Computed values

Within HSEsol, GeO8Ti3 in P3m1, no. 156 (remark: doubtful: it includes the strain energy of another functional's geometry) is found to have an excess enthalpy over a mechanical mixture of P63/mmc TiO2 and P63/mmc GeO2 of -25.71 meV atom⁻¹.
GeO4Ti in P63mc, no. 186 was studied in PET-OMat-S (machine-learned potential) (remark: doubtful: the cell and its end members may not have kept one structure), where its excess enthalpy over a mechanical mixture of P63/mmc TiO2 and P63/mmc GeO2 equals -61.70 meV atom⁻¹.